Relaxed structures from a DFT study of SiH3SiHSiH3 adsorbed on Ni/Si-terminated NiSi(111) precovered with 2.6 PF3 per nm²

They can include metastable forms and reference structures, such as a clean host or a free molecule. Learned potentials proposed many of the starting structures, and made any amorphous part.

A slab (F9H7Ni42P3Si51), relaxed in rev-vdW-DF2 with the first 51 atoms held:
112
Lattice="12.2077 0 0 -3.6401 9.4845 0 0 0 27.5" pbc="T T F"
Si 10.925 0.632 6
Si 5.643 3.794 6
Si 0.36 6.955 6
Ni 10.224 2.833 6.214
Ni 4.942 5.995 6.214
Ni -0.341 9.156 6.214
Si 5.426 0.475 6.349
Si 0.144 3.637 6.349
Si 7.069 6.798 6.349
Si 1.746 1.488 6.425
Si 8.671 4.65 6.425
Si 3.389 7.811 6.425
Ni 3.874 2.291 6.56
Ni -1.409 5.453 6.56
Ni 5.516 8.614 6.56
Si 8.455 1.331 6.774
Si 3.172 4.492 6.774
Si -2.11 7.654 6.774
Ni 6.365 2.25 7.511
Ni 1.083 5.412 7.511
Ni 8.008 8.573 7.511
Ni -0.119 1.743 7.78
Ni 6.806 4.905 7.78
Ni 1.523 8.066 7.78
Si 9.998 2.662 8.517
Si 4.716 5.824 8.517
Si -0.567 8.985 8.517
Ni 2.372 1.702 8.731
Ni 9.297 4.863 8.731
Ni 4.015 8.025 8.731
Si 6.102 0.357 8.942
Si 4.499 2.505 8.866
Si 0.82 3.518 8.942
Si -0.783 5.667 8.866
Si 7.745 6.68 8.942
Si 6.142 8.828 8.866
Ni 8.229 1.16 9.077
Ni 2.947 4.321 9.077
Ni -2.336 7.483 9.077
Si 0.603 0.2 9.291
Si 7.528 3.361 9.291
Si 2.246 6.522 9.291
Ni 10.721 1.119 10.028
Ni 5.438 4.28 10.028
Ni 0.156 7.441 10.028
Ni 4.236 0.612 10.296
Ni -1.046 3.773 10.296
Ni 5.879 6.934 10.296
Si 2.147 1.531 11.033
Si 9.072 4.692 11.033
Si 3.789 7.854 11.033
Ni 6.701 0.564 11.246
Ni 1.445 3.722 11.226
Ni 8.373 6.893 11.194
Si 8.857 1.357 11.389
Si 5.157 2.393 11.403
Si 3.579 4.538 11.415
Si -0.094 5.539 11.445
Si -1.695 7.711 11.385
Si 6.815 8.702 11.447
Ni 0.39 0.015 11.573
Ni 7.309 3.164 11.553
Ni 2.037 6.331 11.573
Si 1.292 8.544 11.838
Si -0.307 2.23 11.867
Si 6.632 5.401 11.865
Ni 2.835 0.013 12.602
Ni 9.804 3.15 12.56
Ni 4.481 6.291 12.636
Ni 3.292 2.651 12.812
Ni -1.999 5.798 12.775
Ni 4.902 8.946 12.804
Si 6.509 0.287 13.605
Ni 5.766 2.502 13.597
Si 1.298 3.507 13.607
Si 8.241 6.725 13.56
Ni 0.494 5.747 13.657
Ni 7.366 8.889 13.663
Si 0.923 0.121 13.926
Si 7.87 3.148 13.864
Si 2.599 6.726 13.923
Si 9.456 1.228 13.956
Si 4.359 4.314 13.977
Si -1.139 7.562 13.953
Ni 1.022 8.326 14.121
Ni -0.555 1.961 14.213
Si -1.086 4.237 14.165
Ni 6.541 5.108 14.213
Si 5.803 7.377 14.233
Si 4.088 1.127 14.293
P 3.061 5.204 15.789
H 1.045 8.079 15.753
Si 4.269 0.051 16.344
P -0.671 1.966 16.315
P 7.038 5.113 16.271
H 7.353 0.862 16.527
F 3.116 3.808 16.623
F 8.552 4.817 16.633
F 1.715 5.617 16.586
F 4.087 6.005 16.719
H -2.142 8.063 17.014
F 11.553 0.569 17.052
F 10.282 2.57 17.066
F 0.45 2.681 17.16
F 6.377 4.065 17.247
F 6.892 6.401 17.172
Si 6.276 0.478 17.495
Si -1.099 8.819 17.77
H 3.036 8.705 18.195
H 1.93 0.504 18.463
H 6.088 1.567 18.495
H -0.467 7.917 18.781

A slab (F9H7Ni42P3Si51), relaxed in rev-vdW-DF2 with the first 51 atoms held:
112
Lattice="12.2077 0 0 -3.6401 9.4845 0 0 0 27.5" pbc="T T F"
Si 10.925 0.632 6
Si 5.643 3.794 6
Si 0.36 6.955 6
Ni 10.224 2.833 6.214
Ni 4.942 5.995 6.214
Ni -0.341 9.156 6.214
Si 5.426 0.475 6.349
Si 0.144 3.637 6.349
Si 7.069 6.798 6.349
Si 1.746 1.488 6.425
Si 8.671 4.65 6.425
Si 3.389 7.811 6.425
Ni 3.874 2.291 6.56
Ni -1.409 5.453 6.56
Ni 5.516 8.614 6.56
Si 8.455 1.331 6.774
Si 3.172 4.492 6.774
Si -2.11 7.654 6.774
Ni 6.365 2.25 7.511
Ni 1.083 5.412 7.511
Ni 8.008 8.573 7.511
Ni -0.119 1.743 7.78
Ni 6.806 4.905 7.78
Ni 1.523 8.066 7.78
Si 9.998 2.662 8.517
Si 4.716 5.824 8.517
Si -0.567 8.985 8.517
Ni 2.372 1.702 8.731
Ni 9.297 4.863 8.731
Ni 4.015 8.025 8.731
Si 6.102 0.357 8.942
Si 4.499 2.505 8.866
Si 0.82 3.518 8.942
Si -0.783 5.667 8.866
Si 7.745 6.68 8.942
Si 6.142 8.828 8.866
Ni 8.229 1.16 9.077
Ni 2.947 4.321 9.077
Ni -2.336 7.483 9.077
Si 0.603 0.2 9.291
Si 7.528 3.361 9.291
Si 2.246 6.522 9.291
Ni 10.721 1.119 10.028
Ni 5.438 4.28 10.028
Ni 0.156 7.441 10.028
Ni 4.236 0.612 10.296
Ni -1.046 3.773 10.296
Ni 5.879 6.934 10.296
Si 2.147 1.531 11.033
Si 9.072 4.692 11.033
Si 3.789 7.854 11.033
Ni 6.711 0.561 11.232
Ni 1.443 3.726 11.245
Ni 8.356 6.89 11.21
Si 8.861 1.36 11.405
Si 5.151 2.387 11.43
Si 3.588 4.544 11.412
Si -0.103 5.545 11.447
Si -1.709 7.695 11.383
Ni 7.295 3.152 11.547
Si 6.795 8.701 11.46
Ni 0.368 0.001 11.563
Ni 2.03 6.332 11.56
Si 1.307 8.54 11.841
Si -0.313 2.222 11.874
Si 6.621 5.384 11.866
Ni 9.791 3.151 12.568
Ni 4.509 6.329 12.565
Ni -0.806 9.476 12.569
Ni 3.277 2.664 12.813
Ni -2.001 5.808 12.794
Ni 4.887 8.963 12.82
Si 6.499 0.357 13.594
Si 1.323 3.528 13.631
Si 8.206 6.715 13.574
Ni 5.686 2.545 13.661
Ni 0.512 5.74 13.679
Ni 7.326 8.852 13.691
Si 7.822 3.097 13.846
Si 0.901 0.064 13.888
Si 9.469 1.228 13.993
Si 4.244 4.432 14.003
Si 2.657 6.463 13.986
Si -1.092 7.556 13.971
Si -1.065 4.222 14.116
Ni 1.115 8.283 14.112
Ni -0.526 1.961 14.24
Ni 6.511 5.093 14.214
Si 4.026 1.077 14.255
Si 5.672 7.354 14.296
H 1.255 8.232 15.794
P 3.921 7.106 16.076
P 7.276 5.118 16.202
P -0.409 1.996 16.347
Si 0.396 9.474 16.31
F 8.726 4.495 16.41
F 3.927 8.624 16.577
H -2.714 8.569 16.849
F 7.579 6.478 16.95
F 1.03 2.047 17.014
F 2.615 6.704 16.961
H 6.678 1.611 17.11
F 11.215 0.781 17.165
F -1.058 3.156 17.203
F 4.871 6.439 17.181
H -1.034 6.886 17.346
F 6.574 4.338 17.377
Si -1.358 8.345 17.414
Si 5.476 1.083 17.813
H 4.685 2.216 18.382
H -1.346 8.792 18.842
H 5.878 0.161 18.915

A slab (F9H7Ni42P3Si51), relaxed in rev-vdW-DF2 with the first 51 atoms held:
112
Lattice="12.2077 0 0 -3.6401 9.4845 0 0 0 27.5" pbc="T T F"
Si 10.925 0.632 6
Si 5.643 3.794 6
Si 0.36 6.955 6
Ni 10.224 2.833 6.214
Ni 4.942 5.995 6.214
Ni -0.341 9.156 6.214
Si 5.426 0.475 6.349
Si 0.144 3.637 6.349
Si 7.069 6.798 6.349
Si 1.746 1.488 6.425
Si 8.671 4.65 6.425
Si 3.389 7.811 6.425
Ni 3.874 2.291 6.56
Ni -1.409 5.453 6.56
Ni 5.516 8.614 6.56
Si 8.455 1.331 6.774
Si 3.172 4.492 6.774
Si -2.11 7.654 6.774
Ni 6.365 2.25 7.511
Ni 1.083 5.412 7.511
Ni 8.008 8.573 7.511
Ni -0.119 1.743 7.78
Ni 6.806 4.905 7.78
Ni 1.523 8.066 7.78
Si 9.998 2.662 8.517
Si 4.716 5.824 8.517
Si -0.567 8.985 8.517
Ni 2.372 1.702 8.731
Ni 9.297 4.863 8.731
Ni 4.015 8.025 8.731
Si 6.102 0.357 8.942
Si 4.499 2.505 8.866
Si 0.82 3.518 8.942
Si -0.783 5.667 8.866
Si 7.745 6.68 8.942
Si 6.142 8.828 8.866
Ni 8.229 1.16 9.077
Ni 2.947 4.321 9.077
Ni -2.336 7.483 9.077
Si 0.603 0.2 9.291
Si 7.528 3.361 9.291
Si 2.246 6.522 9.291
Ni 10.721 1.119 10.028
Ni 5.438 4.28 10.028
Ni 0.156 7.441 10.028
Ni 4.236 0.612 10.296
Ni -1.046 3.773 10.296
Ni 5.879 6.934 10.296
Si 2.147 1.531 11.033
Si 9.072 4.692 11.033
Si 3.789 7.854 11.033
Ni 6.711 0.561 11.231
Ni 1.443 3.726 11.245
Ni 8.356 6.89 11.211
Si 8.861 1.361 11.404
Si 5.151 2.387 11.43
Si 3.589 4.544 11.412
Si -0.103 5.544 11.447
Si -1.709 7.695 11.383
Ni 7.295 3.152 11.547
Si 6.795 8.701 11.459
Ni 0.368 0.001 11.564
Ni 2.03 6.331 11.56
Si 1.307 8.54 11.841
Si -0.314 2.222 11.874
Si 6.621 5.384 11.866
Ni 9.791 3.151 12.568
Ni 4.509 6.33 12.566
Ni -0.806 9.476 12.568
Ni 3.276 2.665 12.813
Ni -2.002 5.808 12.794
Ni 4.887 8.963 12.82
Si 6.498 0.358 13.593
Si 1.322 3.528 13.632
Si 8.206 6.714 13.575
Ni 5.685 2.545 13.661
Ni 0.511 5.741 13.68
Ni 7.327 8.852 13.689
Si 7.821 3.099 13.844
Si 0.901 0.065 13.888
Si 9.469 1.229 13.991
Si 4.243 4.433 14.003
Si 2.656 6.463 13.987
Si -1.092 7.557 13.971
Si -1.066 4.223 14.12
Ni 1.115 8.284 14.112
Ni -0.527 1.961 14.239
Ni 6.51 5.094 14.215
Si 4.024 1.077 14.255
Si 5.673 7.354 14.296
H 1.259 8.237 15.791
P 3.922 7.116 16.075
P 7.27 5.118 16.205
P -0.413 1.99 16.347
Si 0.389 9.472 16.309
F 8.713 4.48 16.418
F 3.922 8.636 16.567
F 7.587 6.476 16.949
H -2.718 8.565 16.866
F 1.024 2.03 17.016
F 2.619 6.712 16.963
H 6.667 1.613 17.117
F 11.204 0.774 17.16
F -1.058 3.149 17.206
F 4.877 6.461 17.182
H -1.039 6.862 17.296
F 6.561 4.346 17.381
Si -1.355 8.32 17.406
Si 5.464 1.083 17.816
H 4.671 2.215 18.383
H -1.32 8.73 18.845
H 5.865 0.161 18.919

A slab (F9H7Ni42P3Si51), relaxed in rev-vdW-DF2 with the first 51 atoms held:
112
Lattice="12.2077 0 0 -3.6401 9.4845 0 0 0 27.5" pbc="T T F"
Si 10.925 0.632 6
Si 5.643 3.794 6
Si 0.36 6.955 6
Ni 10.224 2.833 6.214
Ni 4.942 5.995 6.214
Ni -0.341 9.156 6.214
Si 5.426 0.475 6.349
Si 0.144 3.637 6.349
Si 7.069 6.798 6.349
Si 1.746 1.488 6.425
Si 8.671 4.65 6.425
Si 3.389 7.811 6.425
Ni 3.874 2.291 6.56
Ni -1.409 5.453 6.56
Ni 5.516 8.614 6.56
Si 8.455 1.331 6.774
Si 3.172 4.492 6.774
Si -2.11 7.654 6.774
Ni 6.365 2.25 7.511
Ni 1.083 5.412 7.511
Ni 8.008 8.573 7.511
Ni -0.119 1.743 7.78
Ni 6.806 4.905 7.78
Ni 1.523 8.066 7.78
Si 9.998 2.662 8.517
Si 4.716 5.824 8.517
Si -0.567 8.985 8.517
Ni 2.372 1.702 8.731
Ni 9.297 4.863 8.731
Ni 4.015 8.025 8.731
Si 6.102 0.357 8.942
Si 4.499 2.505 8.866
Si 0.82 3.518 8.942
Si -0.783 5.667 8.866
Si 7.745 6.68 8.942
Si 6.142 8.828 8.866
Ni 8.229 1.16 9.077
Ni 2.947 4.321 9.077
Ni -2.336 7.483 9.077
Si 0.603 0.2 9.291
Si 7.528 3.361 9.291
Si 2.246 6.522 9.291
Ni 10.721 1.119 10.028
Ni 5.438 4.28 10.028
Ni 0.156 7.441 10.028
Ni 4.236 0.612 10.296
Ni -1.046 3.773 10.296
Ni 5.879 6.934 10.296
Si 2.147 1.531 11.033
Si 9.072 4.692 11.033
Si 3.789 7.854 11.033
Ni 1.43 3.715 11.246
Ni 8.381 6.893 11.198
Ni 6.687 0.564 11.269
Si 8.846 1.364 11.381
Si 5.148 2.388 11.432
Si 3.58 4.525 11.405
Si -0.122 5.551 11.405
Si -1.683 7.731 11.401
Si 6.806 8.701 11.443
Ni 2.029 6.313 11.537
Ni 0.385 0.008 11.573
Ni 7.3 3.162 11.558
Si -0.328 2.215 11.875
Si 6.622 5.391 11.852
Si 1.305 8.524 11.864
Ni 9.787 3.15 12.568
Ni 4.529 6.325 12.559
Ni 2.865 0.022 12.656
Ni 3.274 2.64 12.818
Ni -2.004 5.809 12.784
Ni 4.883 8.964 12.811
Si 8.223 6.72 13.549
Ni 5.721 2.537 13.63
Si 1.282 3.469 13.645
Ni 0.461 5.693 13.585
Ni 7.367 8.894 13.645
Si 6.484 0.323 13.65
Si 2.59 6.38 13.838
Si 0.921 0.15 13.932
Si 9.418 1.241 13.934
Si 7.833 3.212 13.87
Si 4.231 4.404 13.963
Si -1.14 7.576 13.965
Ni -0.592 1.95 14.246
Si -1.111 4.227 14.184
Ni 6.454 5.13 14.202
Si 5.797 7.393 14.207
Ni 1.09 8.236 14.205
Si 4.097 1.108 14.41
H 1.735 4.033 16.06
P 11.261 1.857 16.331
P 6.918 5.25 16.258
P 1.089 7.717 16.252
F 8.35 5.816 16.631
F 0.899 6.191 16.616
Si 3.655 1.668 16.683
F 9.922 2.457 16.934
H 3.841 4.933 16.88
F 11.167 0.423 16.984
Si 2.85 3.826 17.03
F 6.994 3.918 17.102
F 2.406 7.96 17.099
H 2.474 0.867 17.15
F 6.096 6.114 17.297
F 0.034 8.224 17.319
F 0.037 2.497 17.391
H 6.741 1.194 17.541
Si 5.434 1.409 18.228
H 2.31 3.881 18.425
H 5.503 2.668 19.028
H 5.168 0.277 19.16

A slab (F9H7Ni42P3Si51), relaxed in rev-vdW-DF2 with the first 51 atoms held:
112
Lattice="12.2077 0 0 -3.6401 9.4845 0 0 0 27.5" pbc="T T F"
Si 10.925 0.632 6
Si 5.643 3.794 6
Si 0.36 6.955 6
Ni 10.224 2.833 6.214
Ni 4.942 5.995 6.214
Ni -0.341 9.156 6.214
Si 5.426 0.475 6.349
Si 0.144 3.637 6.349
Si 7.069 6.798 6.349
Si 1.746 1.488 6.425
Si 8.671 4.65 6.425
Si 3.389 7.811 6.425
Ni 3.874 2.291 6.56
Ni -1.409 5.453 6.56
Ni 5.516 8.614 6.56
Si 8.455 1.331 6.774
Si 3.172 4.492 6.774
Si -2.11 7.654 6.774
Ni 6.365 2.25 7.511
Ni 1.083 5.412 7.511
Ni 8.008 8.573 7.511
Ni -0.119 1.743 7.78
Ni 6.806 4.905 7.78
Ni 1.523 8.066 7.78
Si 9.998 2.662 8.517
Si 4.716 5.824 8.517
Si -0.567 8.985 8.517
Ni 2.372 1.702 8.731
Ni 9.297 4.863 8.731
Ni 4.015 8.025 8.731
Si 6.102 0.357 8.942
Si 4.499 2.505 8.866
Si 0.82 3.518 8.942
Si -0.783 5.667 8.866
Si 7.745 6.68 8.942
Si 6.142 8.828 8.866
Ni 8.229 1.16 9.077
Ni 2.947 4.321 9.077
Ni -2.336 7.483 9.077
Si 0.603 0.2 9.291
Si 7.528 3.361 9.291
Si 2.246 6.522 9.291
Ni 10.721 1.119 10.028
Ni 5.438 4.28 10.028
Ni 0.156 7.441 10.028
Ni 4.236 0.612 10.296
Ni -1.046 3.773 10.296
Ni 5.879 6.934 10.296
Si 2.147 1.531 11.033
Si 9.072 4.692 11.033
Si 3.789 7.854 11.033
Ni 6.698 0.57 11.239
Ni 1.424 3.707 11.238
Ni 8.369 6.88 11.214
Si 8.849 1.348 11.368
Si 5.147 2.39 11.43
Si 3.557 4.522 11.4
Si -1.687 7.682 11.419
Si 6.812 8.689 11.449
Ni 7.301 3.156 11.549
Si -0.095 5.528 11.563
Ni 2.017 6.336 11.64
Ni -3.254 9.478 11.563
Si 6.628 5.382 11.846
Si 1.314 8.546 11.754
Si -0.334 2.203 11.852
Ni 9.767 3.125 12.538
Ni 4.542 6.305 12.542
Ni 2.847 0.012 12.586
Ni 3.276 2.619 12.833
Ni 4.894 8.953 12.785
Ni -1.991 5.817 12.864
Si 6.505 0.315 13.62
Ni 5.711 2.532 13.617
Si 1.262 3.416 13.6
Si 8.179 6.685 13.594
Ni 7.348 8.87 13.654
Si 0.911 0.111 13.908
Si 9.385 1.226 13.932
Si 7.819 3.228 13.878
Si 2.707 6.545 13.937
Ni 1.131 8.217 13.928
Si 4.173 4.407 13.96
Si -1.121 7.641 14.008
Ni 0.46 5.714 14.085
Ni -0.605 1.924 14.222
Si -1.193 4.156 14.156
Ni 6.394 5.107 14.177
Si 4.144 0.981 14.31
Si 5.732 7.412 14.293
P 0.683 5.707 16.185
P 11.3 1.84 16.299
P 6.432 5.225 16.285
H 7.276 1.083 16.446
Si 4.052 1.125 16.671
F 1.729 4.715 16.827
F 1.155 7.012 16.944
F 11.192 0.419 16.976
F 10.031 2.495 16.98
H 3.708 2.559 16.97
F 7.466 6.196 16.982
H -1.726 8.203 16.989
F 6.812 3.914 17.087
F -0.546 5.374 17.13
F 5.155 5.609 17.134
F 0.184 2.453 17.261
Si 6.242 0.717 17.466
H 2.773 8.759 17.803
Si -1.069 9.212 17.88
H 1.515 0.547 18.539
H 6.47 1.527 18.701
H -0.309 8.482 18.938
